Calculated properties

Task: estimate the r²SCAN+rVV10 result for GaSi4As in P63mc.
Answer: energy of formation -0.11 eV/atom

Task: estimate the DFT-r2SCAN result for cubic double perovskite Sr2AlSbO6.
Answer: energy of formation -2.79 eV/atom

Q: What does DFT-r2SCAN give for CrFe3Si4 in No. 229?
A: The energy of formation is -0.17 eV/atom.

Task: estimate the r²SCAN+rVV10 result for NaGe2As2 in No. 166.
Answer: energy of formation -0.21 eV/atom